* FeGaPt3 [C2/c], (010)-oriented surface, 7.2 Å thick film: HSEsol (remark: doubtful) N(E) within ~0.2 eV of EF 0.353 states/eV per atom, spin polarisation in the vicinity of the Fermi level -27.79 %
* BaAu2BiSb [P4/nmm], (100) surface, 4.9 Å film: r2SCAN+rVV10 N(E) within ~0.2 eV of EF 0.260 states/eV per atom